Calculated properties

r²SCAN+rVV10 gives the reaction As-Se + HF → As-F + H-Se of one molecule with one As-Se bond in amorphous phase of As2Se3 (single reaction site picked for a low TS: breaking bond 2.41 Å, first shell of attacked As 3 Se, first shell of leaving Se 2 As, angle at leaving atom 89°) (remark: this method missed its lab check on reaction energies; a learned potential made the glass) a free energy of reaction (each gas at 1 bar, 25 °C) of 0.51 eV, a free energy of reaction (each gas at 1 bar, 400 °C) of 1.03 eV and a free energy of reaction (each gas at 1 bar, 900 °C) of 1.68 eV.

r²SCAN+rVV10 predicts that the reaction Al-O + HCl → Al-Cl + H-O of one molecule with one Al-O bond in amorphous phase of Al3O3N (for a single 1.81 Å bond selected for its low transition-state energy, attacked Al coordinated by 4 O and 1 N, leaving O by 3 Al at 102° and 130° to that bond) (remark: this method missed its lab check on reaction energies; a learned potential made the glass; other bonds change too; the search is unsure in glasses with a metal; the molecule falls apart with no barrier; the attacked bond doesn't fully break) has a free energy of reaction (each gas at 1 bar, 25 °C) of 1.69 eV, a free energy of reaction (each gas at 1 bar, 400 °C) of 2.30 eV and a free energy of reaction (each gas at 1 bar, 900 °C) of 3.08 eV.

r²SCAN+rVV10 predicts that the reaction In-O + NH3 → In-NH2 + H-O of one molecule with one In-O bond in amorphous phase of InGaZnO4 (single representative site, r(In–O) = 2.19 Å, 6 O on the attacked In, 4 In on the leaving O, angles to the bond 108°/112°/139°) (remark: this method missed its lab check on reaction energies; a learned potential made the glass; other bonds change too; the search is unsure in glasses with a metal; the attacked bond doesn't fully break) has a free energy of reaction (each gas at 1 bar, 25 °C) of 2.24 eV, a free energy of reaction (each gas at 1 bar, 400 °C) of 2.90 eV and a free energy of reaction (each gas at 1 bar, 900 °C) of 3.73 eV.

r²SCAN+rVV10 gives the reaction Ti-O + HCl → Ti-Cl + H-O of one molecule with one Ti-O bond in amorphous phase of TiO2 (attack at the Ti of one TiO6 unit, 1.92 Å bond taken as typical, leaving O shared by 3 Ti at 102° and 160° to this bond) (remark: this method missed its lab check on reaction energies; a learned potential made the glass; other bonds change too; the search is unsure in glasses with a metal; the molecule splits at another bond first; the attacked bond doesn't fully break) a free energy of reaction (each gas at 1 bar, 25 °C) of 1.77 eV, a free energy of reaction (each gas at 1 bar, 400 °C) of 2.40 eV and a free energy of reaction (each gas at 1 bar, 900 °C) of 3.21 eV.

r²SCAN+rVV10 gives the reaction Zr-O + NH3 → Zr-NH2 + H-O of one molecule with one Zr-O bond in amorphous phase of Zr2Al2O7 (for a single typical 2.02 Å bond, target Zr 7-fold coordinated by O, leaving O attached to 1 Al and 2 Zr at 106° and 121° to the bond) (remark: this method missed its lab check on reaction energies; a learned potential made the glass; other bonds change too; the search is unsure in glasses with a metal; the attacked bond doesn't fully break; includes a lasting rearrangement of the glass) a free energy of reaction (each gas at 1 bar, 25 °C) of 2.61 eV, a free energy of reaction (each gas at 1 bar, 400 °C) of 3.29 eV and a free energy of reaction (each gas at 1 bar, 900 °C) of 4.16 eV.

r²SCAN+rVV10 predicts that the reaction Si-H + HBr → Si-Br + H2 of one molecule with one Si-H bond in hydrogenated amorphous silicon carbon nitride (SiCN:H) with 21 at.% H (model composition Si46N32C26H28) (for one representative 1.5 Å bond, attacked Si with Si–H 1.50 Å and Si–C 1.78, 1.82 and 1.97 Å, leaving H bonded to 1 Si) (remark: this method missed its lab check on reaction energies; the glass is a bond-switching model; this glass's gap and easiest reactions may be those of defects) has a free energy of reaction (each gas at 1 bar, with the by-product removed to the gas, 25 °C) of -0.85 eV, a free energy of reaction (each gas at 1 bar, with the by-product removed to the gas, 400 °C) of -0.74 eV and a free energy of reaction (each gas at 1 bar, with the by-product removed to the gas, 900 °C) of -0.64 eV.

r²SCAN+rVV10 gives the reaction Zr-O + HBr → Zr-Br + H-O of one molecule with one Zr-O bond in amorphous phase of ZrO2 (single reaction site picked for a low TS: breaking bond 1.96 Å, first shell of attacked Zr 6 O, first shell of leaving O 2 Zr, angle at leaving atom 146°) (remark: this method missed its lab check on reaction energies; a learned potential made the glass; other bonds change too; the search is unsure in glasses with a metal) a free energy of reaction (each gas at 1 bar, 25 °C) of 0.69 eV, a free energy of reaction (each gas at 1 bar, 400 °C) of 1.32 eV and a free energy of reaction (each gas at 1 bar, 900 °C) of 2.14 eV.

r²SCAN+rVV10 predicts that the reaction Ga-O + HCl → Ga-Cl + H-O of one molecule with one Ga-O bond in amorphous phase of Ga2O3 (attack at the Ga of one GaO6 unit, 2.01 Å bond taken as typical, leaving O shared by 3 Ga at 107° and 131° to this bond) (remark: this method missed its lab check on reaction energies; a learned potential made the glass; other bonds change too; the search is unsure in glasses with a metal; the molecule falls apart with no barrier) has a free energy of reaction (each gas at 1 bar, 25 °C) of 1.31 eV, a free energy of reaction (each gas at 1 bar, 400 °C) of 1.93 eV and a free energy of reaction (each gas at 1 bar, 900 °C) of 2.71 eV.

r²SCAN+rVV10 predicts that the reaction W-O + HCl → W-Cl + H-O of one molecule with one W-O bond in amorphous phase of WO3 (one representative site, d(W–O) = 1.81 Å, ∠W–O–W = 124°, attacked W bound to 4 O, leaving O to 2 W) (remark: this method missed its lab check on reaction energies; a learned potential made the glass; its cells are open ones, with large voids; the search is unsure in glasses with a metal; the attacked bond doesn't fully break) has a free energy of reaction (each gas at 1 bar, 25 °C) of 0.45 eV, a free energy of reaction (each gas at 1 bar, 400 °C) of 1.03 eV and a free energy of reaction (each gas at 1 bar, 900 °C) of 1.77 eV.

r²SCAN+rVV10 gives the reaction Ta-O + H2S → Ta-SH + H-O of one molecule with one Ta-O bond in amorphous phase of Ta2O5 (one representative site, d(Ta–O) = 1.9 Å, ∠Ta–O–Ta = 141°, attacked Ta bound to 6 O, leaving O to 2 Ta) (remark: this method missed its lab check on reaction energies; a learned potential made the glass; other bonds change too; the search is unsure in glasses with a metal; the attacked bond doesn't fully break) a free energy of reaction (each gas at 1 bar, 25 °C) of 2.30 eV, a free energy of reaction (each gas at 1 bar, 400 °C) of 2.99 eV and a free energy of reaction (each gas at 1 bar, 900 °C) of 3.88 eV.

r²SCAN+rVV10 predicts that the reaction Si-CH3 + H2S → Si-SH + CH4 of one molecule with one Si-CH3 bond in OSG (SiCOH) with one methyl group per Si atom (modeled as Si22C22O33H66) (scission of one 1.84 Å bond chosen for its low-lying transition state, with 3 O and 1 C around the attacked silicon and 3 H and 1 Si around the leaving carbon, whose other bonds lie 111°, 111° and 112° from it) (remark: this method missed its lab check on reaction energies; the glass is a bond-switching model) has a free energy of reaction (each gas at 1 bar, with the by-product removed to the gas, 25 °C) of -0.57 eV, a free energy of reaction (each gas at 1 bar, with the by-product removed to the gas, 400 °C) of -0.51 eV and a free energy of reaction (each gas at 1 bar, with the by-product removed to the gas, 900 °C) of -0.42 eV.

r²SCAN+rVV10 gives the reaction La-O + HBr → La-Br + H-O of one molecule with one La-O bond in amorphous phase of LaAlO3 (single representative site, r(La–O) = 2.43 Å, 8 O on the attacked La, 4 La on the leaving O, angles to the bond 103°/105°/110°) (remark: this method missed its lab check on reaction energies; a learned potential made the glass; other bonds change too; the search is unsure in glasses with a metal; the molecule falls apart with no barrier; the attacked bond doesn't fully break; includes a lasting rearrangement of the glass) a free energy of reaction (each gas at 1 bar, 25 °C) of 1.04 eV, a free energy of reaction (each gas at 1 bar, 400 °C) of 1.67 eV and a free energy of reaction (each gas at 1 bar, 900 °C) of 2.49 eV.

r²SCAN+rVV10 gives the reaction Si-O + H2 → Si-H + H-O of one molecule with one Si-O bond in amorphous Hf2Si2O5N2 (at one 1.61 Å bond picked for a low transition state, with the attacked Si bonded to 3 O and 1 N, and the leaving O to 1 Si and 1 Hf at an angle of 97° to the bond) (remark: this method missed its lab check on reaction energies; a learned potential made the glass; other bonds change too; the search is unsure in glasses with a metal; the attacked bond doesn't fully break) a free energy of reaction (each gas at 1 bar, 25 °C) of 1.53 eV, a free energy of reaction (each gas at 1 bar, 400 °C) of 2.00 eV and a free energy of reaction (each gas at 1 bar, 900 °C) of 2.64 eV.

r²SCAN+rVV10 gives the reaction Si-O + HF → Si-F + H-O of one molecule with one Si-O bond in amorphous CaMgSi2O6 (at one 1.67 Å bond picked as typical, with the attacked Si bonded to 4 O, and the leaving O to 2 Si and 1 Ca at angles of 88° and 111° to the bond) (remark: this method missed its lab check on reaction energies; a learned potential made the glass; other bonds change too; the search is unsure in glasses with a metal) a free energy of reaction (each gas at 1 bar, 25 °C) of 0.19 eV, a free energy of reaction (each gas at 1 bar, 400 °C) of 0.77 eV and a free energy of reaction (each gas at 1 bar, 900 °C) of 1.51 eV.

r²SCAN+rVV10 predicts that the reaction Ge-S + H2 → Ge-H + H-S of one molecule with one Ge-S bond in amorphous GeS2 (at one 2.14 Å bond picked for a low product, with the attacked Ge bonded to 3 S, and the leaving S to 2 Ge at an angle of 104° to the bond) (remark: this method missed its lab check on reaction energies; a learned potential made the glass; the attacked bond doesn't fully break) has a free energy of reaction (each gas at 1 bar, 25 °C) of -0.16 eV, a free energy of reaction (each gas at 1 bar, 400 °C) of 0.33 eV and a free energy of reaction (each gas at 1 bar, 900 °C) of 0.98 eV.

r²SCAN+rVV10 gives the reaction Si-O + NH3 → Si-NH2 + H-O of one molecule with one Si-O bond in amorphous Si44O66 (SiOₓ, x = 1.5) (one representative site, d(Si–O) = 1.63 Å, ∠Si–O–Si = 156°, attacked Si bound to 4 O, leaving O to 2 Si) (remark: this method missed its lab check on reaction energies; the glass is a bond-switching model) a free energy of reaction (each gas at 1 bar, 25 °C) of 1.51 eV, a free energy of reaction (each gas at 1 bar, 400 °C) of 2.13 eV and a free energy of reaction (each gas at 1 bar, 900 °C) of 2.91 eV.

r²SCAN+rVV10 predicts that the reaction Si-O + HCl → Si-Cl + H-O of one molecule with one Si-O bond in amorphous phase of MgSiO3 (at one 1.63 Å bond of the attacked SiO4 unit, selected for low transition-state energy, the leaving O bound to 1 Si and 2 Mg at 113° and 127° from the bond) (remark: this method missed its lab check on reaction energies; a learned potential made the glass; other bonds change too; the search is unsure in glasses with a metal; the molecule falls apart with no barrier; the attacked bond doesn't fully break) has a free energy of reaction (each gas at 1 bar, 25 °C) of 0.84 eV, a free energy of reaction (each gas at 1 bar, 400 °C) of 1.43 eV and a free energy of reaction (each gas at 1 bar, 900 °C) of 2.20 eV.

r²SCAN+rVV10 predicts that the reaction La-O + H2O → La-OH + H-O of one molecule with one La-O bond in amorphous La2O3 (at one 2.45 Å bond picked for a low transition state, with the attacked La bonded to 6 O, and the leaving O to 4 La at angles of 91°, 102° and 152° to the bond) (remark: this method missed its lab check on reaction energies; a learned potential made the glass; other bonds change too; the search is unsure in glasses with a metal; the attacked bond doesn't fully break) has a free energy of reaction (each gas at 1 bar, 25 °C) of -1.10 eV, a free energy of reaction (each gas at 1 bar, 400 °C) of -0.48 eV and a free energy of reaction (each gas at 1 bar, 900 °C) of 0.30 eV.

r²SCAN+rVV10 predicts that the reaction La-O + CH3OH → La-OCH3 + H-O of one molecule with one La-O bond in amorphous La2Si2O7 (at one 2.64 Å bond picked as typical, with the attacked La bonded to 8 O, and the leaving O to 1 Si and 3 La at angles of 94°, 98° and 113° to the bond) (remark: this method missed its lab check on reaction energies; a learned potential made the glass; other bonds change too; the search is unsure in glasses with a metal) has a free energy of reaction (each gas at 1 bar, 25 °C) of 2.00 eV, a free energy of reaction (each gas at 1 bar, 400 °C) of 2.77 eV and a free energy of reaction (each gas at 1 bar, 900 °C) of 3.74 eV.

r²SCAN+rVV10 predicts that the reaction Si-O + HBr → Si-Br + H-O of one molecule with one Si-O bond in amorphous SiO2 of ordinary density, built by bond switching (at one 1.6 Å bond picked as typical, with the attacked Si bonded to 4 O, and the leaving O to 2 Si at an angle of 147° to the bond) (remark: this method missed its lab check on reaction energies; the glass is a bond-switching model; the attacked bond doesn't fully break) has a free energy of reaction (each gas at 1 bar, 25 °C) of 2.11 eV, a free energy of reaction (each gas at 1 bar, 400 °C) of 2.70 eV and a free energy of reaction (each gas at 1 bar, 900 °C) of 3.47 eV.

r²SCAN+rVV10 predicts that the reaction Sr-O + NH3 → Sr-NH2 + H-O of one molecule with one Sr-O bond in amorphous phase of SrTiO3 (at one 2.5 Å bond picked as typical, with the attacked Sr bonded to 8 O, and the leaving O to 1 Ti and 4 Sr at angles of 87°, 95°, 104° and 105° to the bond) (remark: this method missed its lab check on reaction energies; a learned potential made the glass; other bonds change too; the search is unsure in glasses with a metal; the attacked bond doesn't fully break) has a free energy of reaction (each gas at 1 bar, 25 °C) of 1.57 eV, a free energy of reaction (each gas at 1 bar, 400 °C) of 2.20 eV and a free energy of reaction (each gas at 1 bar, 900 °C) of 2.99 eV.